At the r2SCAN+rVV10 level, amorphous In93Zn7 oxide (remark: a learned potential made the glass) shows a density ρ of 6.777 g/cm3, a tensile modulus of 106 GPa, a mean cationic coordination number ⟨CN⟩ of 5.49, a bond length (mean) of 2.152 Å and a ΔEf of -1.76 eV atom⁻¹.

At the r2SCAN+rVV10 level, melt-quenched amorphous Si23La10.6B1.8O64.6 (remark: a learned potential made the glass) shows a density ρ of 3.733 g/cm3, a tensile modulus of 64.3 GPa, a mean cationic coordination number ⟨CN⟩ of 4.83, a bond length (mean) of 1.997 Å and a ΔEf of -3.20 eV atom⁻¹.